First-principles data

[HSE06] ordered PbMg2S0.5Se2.5 [No. 156]: theoretical direct gap Eg,dir = 1.984 eV, hole effective mass (harmonic mean over directions) = 1.311 m0
[CHGNet 0.3.0 (machine-learned potential)] NpRh2Ge2 [No. 139], under biaxial strain of +1% in the (110) plane: total energy per atom referenced to zero strain = 1.553 meV per atom, half-trace of the in-plane stress tensor (compression negative) = 1.367 GPa
[PET-MAD-S 1.6 (machine-learned potential)] CuAsN2 [No. 1]: mean atomic volume = 11.7 Å3/atom
[PBEsol] SrCo2Ga5 [No. 71]: θD from elastic constants = 321.6 K
[PBEsol] MnCu2Ga [No. 225], starting from the Fm-3m structure: mean atomic volume = 12.5 Å3/atom
[rVV10] V2ReS6 [No. 8], +1.5% uniaxial deformation along [010]: density of states within about 0.2 eV of the Fermi energy = 0.469 states/eV per atom, total energy per atom referenced to zero strain = 2.058 meV per atom, uniaxial tensile stress (negative in compression) = 2.515 GPa
[PET-OMat-S (machine-learned potential)] Sc4As3P [Pm-3m]: G_VRH = 52.79 GPa, VRH Young's modulus = 131.1 GPa, elastic constant C11 = 191.8 GPa, elastic constant C12 = 31.11 GPa, elastic constant C44 = 39.61 GPa, νH = 0.242
[PBEsol+DMFT] Co3IrNi2 [No. 10]: maximum dynamically screened moment of a d shell in the paramagnetic state = 0.890 μ_B, instantaneous d-shell moment (maximum over sites) = 1.654 μ_B, quasiparticle mass enhancement 1/Z = 2.191
[PBEsol] Ba2LuRuO6 [No. 123] (remark: doubtful): spin polarisation of the electronic states near the Fermi level = 48.41 %
[r2SCAN] V3ZnN2 [P63/mmc]: mean atomic volume = 10.6 Å3/atom
[PBEsol] Bi2WO6 [Aea2] (remark: doubtful): electron band mass = 1.34 m0
[WC] Pd6TlSb [P4/mmm] (remark: doubtful: it includes the strain energy of another functional's geometry): ΔHf = -0.30 eV atom⁻¹
[LDA] FePd3Pt5 [No. 44], in the ferromagnetic phase: density of states within about 0.4 eV of the Fermi energy = 1.080 states/eV per atom, spin polarisation of the electronic states near the Fermi level = -6.41 %, largest single-site spin moment (m_max) = 3.219 μ_B
[PBEsol] stannite Cu2ZnGeTe4, under biaxial strain of +0.5% in the (110) plane: total energy per atom referenced to zero strain = 0.243 meV per atom, half-trace of the in-plane stress tensor (compression negative) = 0.503 GPa
[r2SCAN] U2NiZnSn2 [No. 187], under biaxial strain of +3% in the (0001) plane: net magnetic moment μ = 1.07 μ_B/atom
[LDA] LiN3 [No. 166]: mean atomic volume = 10.1 Å3/atom